Calculated properties

| formula | space group | theory | V/N [Å3/atom] |
|---|---|---|---|
| PtAu5 | Cmmm | r2SCAN+SOC | 17 |